compound & case & theory & remark & result \\
\hline
strontium-doped HfO$_{2}$, antipolar orthorhombic phase (Pbca), 6.25% of cation sites doped, 3.12% of oxygen sites vacant as compensation & σ = 0, single SQS configuration, Hf$_{30}$Sr$_{2}$O$_{62}$ & r2SCAN+rVV10 & - & effective coordination of Sr atoms 7.3; d$_{mean}$(Sr), bond length 2.518 Å; effective coordination of Hf atoms 6.6; d$_{mean}$(Hf), bond length 2.123 Å; effective coordination of O atoms 3.3; d$_{mean}$(O), bond length 2.126 Å \\
polar o-HfO$_{2}$ with 6.25% of the cations replaced by Sr and 3.12% of the O sites left vacant as compensation & (111) film, ε$_{xx}$ = ε$_{yy}$ = +2%, single SQS cell (Hf$_{30}$Sr$_{2}$O$_{62}$) & r2SCAN+rVV10 & the polar phase is strongly distorted & effective coordination of Sr atoms 6.8; d$_{mean}$(Sr), bond length 2.498 Å; effective coordination of Hf atoms 6.4; d$_{mean}$(Hf), bond length 2.128 Å; effective coordination of O atoms 3.3; d$_{mean}$(O), bond length 2.133 Å \\
polar o-HfO$_{2}$ with 3.12% of the cations replaced by Sr and 1.56% of the O sites left vacant as compensation & lattice-matched to the polar phase's (001) plane under -1% biaxial strain, own minimum-energy orientation, cation disorder from a single Hf$_{31}$SrO$_{63}$ SQS & r2SCAN+rVV10 & - & effective coordination of Sr atoms 6.2; d$_{mean}$(Sr), bond length 2.425 Å; effective coordination of Hf atoms 6.7; d$_{mean}$(Hf), bond length 2.121 Å; effective coordination of O atoms 3.4; d$_{mean}$(O), bond length 2.121 Å \\
perovskite SrTiO3 with 3 Ba for Sr in 4 formula units & lowest arrangement found, (111) film at 0% biaxial strain, space group Pm & r2SCAN+rVV10 & not checked against measurements; for one orientation of the dopants & Sr-site ECoN 11.7; largest deviation of Sr from its ideal lattice site 0.13 Å; average bond length at the Ti sites 1.955 Å; shortest Ti–X bond (X = any bonded atom) 1.879 Å; Ti-site ECoN 5.4; largest deviation of Ti from its ideal lattice site 0.17 Å \\
polar orthorhombic (Pca21) Hf0.5Zr0.5O2 with Sr on 3.12% of the cation sites and compensating vacancies on 1.56% of the O sites & (111) film at -3% biaxial strain, one quasi-random Zr16Hf15SrO63 cell & r2SCAN+rVV10 & - & effective coordination of Sr atoms 6.3; d$_{mean}$(Sr), bond length 2.417 Å; effective coordination of Hf atoms 6.6; d$_{mean}$(Hf), bond length 2.106 Å; effective coordination of Zr atoms 6.7; d$_{mean}$(Zr), bond length 2.122 Å \\
polar o-ZrO$_{2}$ with 3.12% of the cations replaced by Sr and 1.56% of the O sites left vacant as compensation & (001) film, ε$_{xx}$ = ε$_{yy}$ = +2%, single SQS cell (Zr$_{31}$SrO$_{63}$) & r2SCAN+rVV10 & - & effective coordination of Sr atoms 6.4; d$_{mean}$(Sr), bond length 2.464 Å; effective coordination of Zr atoms 6.5; d$_{mean}$(Zr), bond length 2.153 Å; effective coordination of O atoms 3.3; d$_{mean}$(O), bond length 2.155 Å \\
polar orthorhombic (Pca21) Hf0.75Zr0.25O2 with Sr on 3.12% of the cation sites and compensating vacancies on 1.56% of the O sites & stress-free, one quasi-random Hf23Zr8SrO63 cell & r2SCAN+rVV10 & - & effective coordination of Sr atoms 6.3; d$_{mean}$(Sr), bond length 2.438 Å; effective coordination of Hf atoms 6.7; d$_{mean}$(Hf), bond length 2.131 Å; effective coordination of Zr atoms 6.5; d$_{mean}$(Zr), bond length 2.136 Å \\
o-ZrO$_{2}$ (Pca21) with 6.25 cation % Sr filled layer by layer into adjacent cation planes stacked along [001] and compensating vacancies at 3.12% of the O positions & Zr$_{30}$Sr$_{2}$O$_{62}$ periodic cell, no epitaxial constraint, relaxed lattice & r2SCAN+rVV10 & - & effective coordination of Sr atoms 6.5; d$_{mean}$(Sr), bond length 2.460 Å; effective coordination of Zr atoms 6.5; d$_{mean}$(Zr), bond length 2.139 Å; effective coordination of O atoms 3.3; d$_{mean}$(O), bond length 2.143 Å \\